Q: What does PET-OMat-S (machine-learned potential) give for WCrNi (Imma, orthorhombic)?
A: The bulk modulus B0 is 251 GPa.

Task: estimate the vdW-DF-C09 result for LaTiSbO6 (P312, trigonal) (remark: doubtful: it includes the strain energy of another functional's geometry).
Answer: formation energy from the elements -2.71 eV per atom

Q: What does optPBE-vdW give for Sc6In2CN (P4/mmm, tetragonal) (+1.5% shear, axes [110] and [001])?
A: The electronic density of states near the Fermi level (within about 0.2 eV) is 0.395 states/eV per atom.

Task: estimate the rev-vdW-DF2 result for Hf2SnS5Te (P3m1, trigonal) (+4.5% biaxial strain parallel to (0001), zero out-of-plane strain).
Answer: calculated band gap 0.00 eV

Task: estimate the r2SCANh result for BaTiSn2O6 (P4mm, tetragonal).
Answer: calculated band gap 2.33 eV

Task: estimate the DFT-HSE06 result for BaMoSe3 (P6_3/mmc, hexagonal) (under 1 GPa).
Answer: maximum site-projected spin moment 1.519 μB

Q: What does DFT-PBEsol give for Ba2Ag2S2Se (C2/m, monoclinic)?
A: The lowest q = 0 optical phonon frequency ν_opt (minus sign if imaginary) is 54.62 cm^-1.

Task: estimate the DFT-PBEsol result for Ti3Fe2Pt (P4/mmm, tetragonal).
Answer: atomic volume 13.3 Å^3/atom

Q: What does rVV10 give for Ca6SO2Br6 (P-31m, trigonal) (constrained to the Ca6SO2Cl6 lattice)?
A: The electron effective mass is 0.69 mₑ.

Q: What does DFT-HSE06 give for Mg5SSeTe3 (R3m) (-2.4% uniaxial strain along [1-100])?
A: The calculated band gap is 2.39 eV.

Task: estimate the MACE-MPA-0 (machine-learned potential) result for Hf2Sn (I4/mmm, tetragonal) (+3% biaxial strain parallel to (001), zero out-of-plane strain).
Answer: strain energy 25.92 meV per atom and average in-plane normal stress (+ tensile, − compressive) 5.857 GPa

Q: What does DFT-HSE06 give for Mg3LaZr2 (P4/mmm, tetragonal) (remark: doubtful: it includes the strain energy of another functional's geometry)?
A: The formation energy from the elements is 0.08 eV per atom.